Calculated properties

When stannite-type Ag2ZnSnS4 is calculated with DFT (PBEsol), the volume is 22.2 Å³ per atom.